DFT results

Q: What does RPBE at r²SCAN's lattice give for F on C's site next to vanadium (V, which isn't a vacancy) on Si's site in 4H-SiC (P63mc) (4H polytype, charge -1, Cs symmetry)?
A: The F–Si bond length at the defect is 1.642 Å.

Q: What does PBEsol at r²SCAN's lattice give for F_O–Y_Hf in hafnon (HfSiO4) (Cs-symmetric defect, net charge 0)?
A: The F–Si bond length at the defect is 1.664 Å.